Simulation summary

When ZrRhGa [Pnma] is calculated with DFT-r2SCAN, the density of states within about 0.4 eV of the Fermi energy is 0.531 states/eV per atom and the structural energy difference relative to the P-62m form is 25.57 meV atom⁻¹. When Mn3NP [Cmcm] (spins ferromagnetic) is calculated with r²SCAN+rVV10, the density of states within about 0.4 eV of the Fermi energy is 0.568 states/eV per atom, the near-EF spin polarization is 7.02 % and the maximum atom-resolved spin moment is 2.776 μB. When ordered PtSi0.5Sn0.5 [Fdd2] (on the lattice of Pt2GeSn) is calculated with DFT-PBEsol, the density of states within about 0.4 eV of the Fermi energy is 0.399 states/eV per atom. When ordered Sn3Te0.5Se0.5 [Pmm2] (+1.6% biaxial strain in the (010) plane) is calculated with DFT-HSE06 (remark: doubtful), the density of states within about 0.4 eV of the Fermi energy is 0.379 states/eV per atom. When Ni2La3N6 [I4/mmm] is calculated with AM05 (remark: not the ground state; doubtful), the density of states within about 0.4 eV of the Fermi energy is 0.923 states/eV per atom. When ordered ZrS1.25Se0.5Te0.25 [P3m1] (at 8 GPa) is calculated with SCAN (remark: doubtful: the average over energy may be far from the value at the Fermi level itself, and can even change the other way), the density of states within about 0.4 eV of the Fermi energy is 0.375 states/eV per atom. We ran MGGAC on Ge3NbO8 [Cmmm] and found that its density of states within about 0.4 eV of the Fermi energy is 0.150 states/eV per atom. When Al8Ta2W [C2/m] (-2% uniaxial strain along [001]) is calculated with DFT-PBEsol, the density of states within about 0.4 eV of the Fermi energy is 0.396 states/eV per atom, the elastic strain energy is 3.324 meV atom⁻¹ and the σ (uniaxial, tension positive) is -3.499 GPa. When Al8Cu4Lu [I4/mmm] is calculated with DFT-r2SCAN, the density of states within about 0.4 eV of the Fermi energy is 0.240 states/eV per atom. We ran DFT-PBEsol on Sn2Ag5Cu5 [Pmmm] (on the lattice of Ag5Pd5Sn2) and found that its density of states within about 0.4 eV of the Fermi energy is 0.302 states/eV per atom. When MnRhCoAl [P-42m] is calculated with DFT-r2SCAN, the density of states within about 0.4 eV of the Fermi energy is 0.645 states/eV per atom, the near-EF spin polarization is 8.80 %, the GH is 97.85 GPa, the Hill Young's modulus EH is 245.9 GPa, the Γ-point frequency of the computational cell's topmost phonon branch is 357.9 1/cm and the maximum atom-resolved spin moment is 3.582 μB. We ran DFT-HSE06 on Co2Ti5 [C2/c] (-1% uniaxial strain along [010]) (remark: doubtful: the average over energy may be far from the value at the Fermi level itself, and can even change the other way) and found that its density of states within about 0.4 eV of the Fermi energy is 0.439 states/eV per atom.